First-principles data

Hf3Ta3Al2C4 (hafnium tantalum aluminum carbide) (#156) by r2SCAN+rVV10+SOC → density of states within about 0.4 eV of the Fermi energy 0.276 states/eV per atom
SnSi11 (tin silicide) (#21), biaxial ε∥ = -1.6%, (001) plane by r²SCAN → density of states within about 0.4 eV of the Fermi energy 0.338 states/eV per atom, average in-plane stress (tensile positive) -3.808 GPa
Hf5Si3 (hafnium silicide) (#193), in the Ti5Si3 lattice by PBE+rVV10L → density of states within about 0.4 eV of the Fermi energy 0.380 states/eV per atom
Ti3AlC2 (titanium aluminum carbide) (#194), biaxial ε∥ = -3%, (0001) plane by DFT-LDA (remark: doubtful: the average over energy may be far from the value at the Fermi level itself, and can even change the other way) → density of states within about 0.4 eV of the Fermi energy 0.361 states/eV per atom
PbVO3 (P4mm), spins ferromagnetic by GGA-PBE → density of states within about 0.4 eV of the Fermi energy 0.273 states/eV per atom, DOS spin polarization near EF 98.06 %, maximum spin magnetic moment on a single atom 1.107 μ_B
KO3 (potassium oxide) (#140) by GGA-PBE (remark: doubtful: the average over energy may be far from the value at the Fermi level itself, and can even change the other way) → density of states within about 0.4 eV of the Fermi energy 0.662 states/eV per atom
HfZrTi2N4 (hafnium zirconium titanium nitride) (#69) by r²SCAN → density of states within about 0.4 eV of the Fermi energy 0.410 states/eV per atom, E − E(I-4m2 ordering) 6.877 meV/atom
W3NbS4Te4 (#156) by r2SCAN+D3(BJ) (remark: doubtful) → density of states within about 0.4 eV of the Fermi energy 0.234 states/eV per atom
ZrTa2Mo3C6 (zirconium tantalum molybdenum carbide) (#10), biaxially strained by +2.4% in the (001) plane, cell otherwise fixed by GGA-PBEsol → density of states within about 0.4 eV of the Fermi energy 0.441 states/eV per atom, strain-induced change in total energy 27.43 meV/atom, average in-plane stress (tensile positive) 16.00 GPa
Hf6C5N (#164) by DFT-LDA → density of states within about 0.4 eV of the Fermi energy 0.155 states/eV per atom
ZrSi5C2Ge4 (#6) by optB88-vdW (remark: doubtful) → density of states within about 0.4 eV of the Fermi energy 0.152 states/eV per atom
ordered Ta0.5Nb0.5Al3 (#12), biaxial ε∥ = +3.6%, (001) plane by GGA-PBEsol → density of states within about 0.4 eV of the Fermi energy 0.205 states/eV per atom, strain-induced change in total energy 33.27 meV/atom, average in-plane stress (tensile positive) 9.034 GPa
Mo3ReS8 (P-6m2), at 3 GPa by vdW-DF → density of states within about 0.4 eV of the Fermi energy 0.248 states/eV per atom
FeCl2 (iron chloride) (#12), in the MnCl2 lattice by r2SCAN+rVV10 (remark: doubtful) → density of states within about 0.4 eV of the Fermi energy 0.811 states/eV per atom
BaPb3Al2Bi2O12 (#107) by GGA-PBE (remark: doubtful) → density of states within about 0.4 eV of the Fermi energy 0.206 states/eV per atom
Pt10Tl2AsP (#47), uniaxial [100] strain of -1.6% by revPBE → density of states within about 0.4 eV of the Fermi energy 0.245 states/eV per atom